Formula & Space group & Method & Calculated electronic band gap [eV] & measured \\
\hline
RbTl$_{3}$ & P6$_{3}$/mmc & r2SCAN & 0.00 & - \\
Mg$_{2}$AlO$_{2}$(BO$_{3}$) & P2/m & HSE06 & 5.07 & - \\
Mn4As2Te & R-3m & HSE06 & 0.94 & - \\
TlGa$_{2}$ClF$_{6}$ & Cm & DD-r2SCANH with spin-orbit coupling & 6.47 & - \\
Na2TiN2 & I-42d & HSEsol & 3.21 & - \\
AgBiTe$_{2}$ & P6$_{3}$mc & HSE06 & 1.09 & AgBiTe2 (rocksalt (B1), Fm-3m): band gap = 0.3 eV \\
Lu3O4I & P4/mmm & HSE06 & 2.58 & - \\
Cs3As5O9 & P31m & r2SCAN+rVV10 & 3.58 & - \\
tetragonal TlS & I4/mcm & HSEsol & 1.16 & band gap = 0.9 eV \\
double perovskite Ba$_{2}$LuTaO$_{6}$ & - & r2SCANh & 4.90 & - \\
PtTl$_{2}$ & I4/mcm & r2SCAN & 0.00 & band gap = 0 eV (C16, a metal, no gap) \\
Ag$_{2}$SiP$_{2}$ & I$\bar{4}$2d & HSEsol & 0.42 & - \\